Computed values

PBEsol predicts that a fcc Rh(111) slab (4.4 Å film) has a DOS at EF of 1.721 states/eV per atom.